Calculated properties

At the DFT-r2SCAN level, an O vacancy with added 2 F near the interface of amorphous SiO2 on amorphous InGaZnO4 (model 2) (1.2 Å into the amorphous InGaZnO4 from interface 1) (remark: one site in one model; shallow levels aren't counted) shows an only stable charge state within the gap of amorphous InGaZnO4 of 0.00 e.